DFT results

crystal	system	functional	remark	d_min(Si–Ni) [Å]	maximum Si–Ni bond length [Å]	r(Si-Si) [Å]	silicon–chlorine bond distance to the adsorbate [Å]
clean (010) face of orthorhombic NiSi (Pnma, shortest axis b)	surface Si atom (bonded to 4 Ni and Si, and to Cl of the adsorbate; 0.1 Å above the adsorbate-free surface's top heavy atom) beside intact adsorbed MoOCl4, 0.89 nm⁻² coverage	r2SCAN+rVV10	the thin slab distorts; the surface is metastable, as it has a lower form; at best metastable, as a reacted form is lower	2.26	2.39	2.48	2.19